C1 Ru1 Zr1 (space group P-62m, #189), under biaxial strain of -1.2% in the (11-20) plane by r²SCAN => density of electronic states g(E) within roughly 0.2 eV on either side of the Fermi level 0.486 states/eV per atom
Ag3AuCu2Sn2 (space group Amm2), -0.75% biaxial strain in the (001) plane by PBE => density of electronic states g(E) within roughly 0.2 eV on either side of the Fermi level 0.266 states/eV per atom, average in-plane stress (tensile positive) -0.547 GPa
Pb1 Pd3 S4 (space group Pmmm, #47) by LAK => density of electronic states g(E) within roughly 0.2 eV on either side of the Fermi level 0.275 states/eV per atom
Co1 Cu4 Ir1 Mo1 W1 (space group Amm2, #38), under biaxial strain of +1% in the (001) plane by r²SCAN => density of electronic states g(E) within roughly 0.2 eV on either side of the Fermi level 0.866 states/eV per atom, strain energy 2.458 meV/atom, average in-plane stress (tensile positive) 3.152 GPa